Computed values

[LDA] PbGe2F6(010) in C2/m, film thickness 13.9 Å: CBM depth below vacuum = 2.78 eV
[HSE06] Cs2OsO2Cl4 in I4/mmm, (100) surface, 3.6 Å film: CBM depth below vacuum = 3.27 eV
[optB88-vdW] tetragonal YOCl(100) in P4/nmm, film thickness 3.9 Å: CBM depth below vacuum = 2.21 eV
[LAK] SrMg2H6 in P-31m, (11-20) surface, 10.2 Å film (remark: doubtful: the cells may differ in a second way, such as a distortion that only some of them made, so their differences needn't come from the stated change): CBM depth below vacuum = 2.19 eV
[HSE06] Al2B2P3As in P3m1, (11-20) surface, 8.8 Å film: CBM depth below vacuum = 3.96 eV
[PBEsol] Hf3ZrTiSe10, sheet (remark: doubtful: it relaxed to a cell whose proportions differ from the given one's by over 8%): CBM depth below vacuum = 5.25 eV
[optB88-vdW] NiCuC4N4, neutral C vacancy in a sheet, 20-atom cell: CBM depth below vacuum = 6.08 eV
[r2SCAN] CoAsO4 in C2/m, sheet, 4 layers: CBM depth below vacuum = 5.87 eV
[r2SCAN] In2SnBr2I2(110) in C2/m, film thickness 12.4 Å: CBM depth below vacuum = 3.67 eV
[HISS] CdHg3S2Te2 in R3m, (11-20) surface, 8.7 Å film: CBM depth below vacuum = 4.14 eV
[r2SCAN+D3(BJ)] SrSnO3 in Cmcm, (110) surface, 9.2 Å film: CBM depth below vacuum = 2.87 eV
[HSE06+D3] Y2CI2 in P-3m1, sheet, 2 layers: CBM depth below vacuum = 4.43 eV
[PBEsol] BaZnO2(010) in Pna21, film thickness 11.0 Å: CBM depth below vacuum = 1.61 eV
[rev-vdW-DF2] Pb2CdO2Cl2 in C2/m, 2D sheet, 2L: CBM depth below vacuum = 3.36 eV
[PBEsol] Ba2CdB2O6 in C2/m, (100) surface, 4.2 Å film: CBM depth below vacuum = 1.68 eV
[r2SCAN] Al4P3As in P3m1, (11-20) surface, 9.7 Å film: CBM depth below vacuum = 3.75 eV
[HSEsol+SOC] Hg3S2Se(11-20) in P3m1, film thickness 6.3 Å: CBM depth below vacuum = 4.47 eV
[TM] Ga4SiO8(110) in C2/m, film thickness 8.5 Å: CBM depth below vacuum = 5.00 eV
[r2SCAN+D4] K2Po in Fm-3m, (111) surface, 14.3 Å film: CBM depth below vacuum = 1.55 eV
[PBEsol+D3(BJ)] ordered InP0.75As0.25(11-20) in R3m, film thickness 10.5 Å: CBM depth below vacuum = 4.00 eV
[HSE06] NaCNS(010) in Pnma, film thickness 10.0 Å: CBM depth below vacuum = 1.36 eV
[TASK] AuCuF6(010) in P21/c, film thickness 5.5 Å: CBM depth below vacuum = 8.69 eV
[r2SCAN] Pb5SnS6(010) in C2/m, film thickness 18.7 Å: CBM depth below vacuum = 3.86 eV
[HSEsol] BaSrCdAs2(100) in Cmc21, film thickness 6.7 Å: CBM depth below vacuum = 3.05 eV
[PBEsol] Cs2Al2P2S(010) in C2/m, film thickness 7.9 Å: CBM depth below vacuum = 2.32 eV
[LDA] GeSi2(001) in I41/amd, H-capped slab of thickness 12.4 Å: CBM depth below vacuum = 3.99 eV
[HLE17] InSbSe3(100) in Pnma, film thickness 5.0 Å: CBM depth below vacuum = 5.82 eV
[HSE06+D3] ZrSn3Se8 in P2/m, 2D sheet, 1L: CBM depth below vacuum = 5.73 eV
[HSE06] Na2HgSnSe4(100) in I-4, film thickness 13.5 Å: CBM depth below vacuum = 3.92 eV
[HISS] GdSI, 2D sheet: CBM depth below vacuum = 3.70 eV
[sX-LDA] Ba2HfS2Se2 in I4/mmm, (001) surface, 16.2 Å film: CBM depth below vacuum = 4.23 eV
[r2SCAN] RbHgF2Br(010) in P21/m, film thickness 7.3 Å: CBM depth below vacuum = 3.50 eV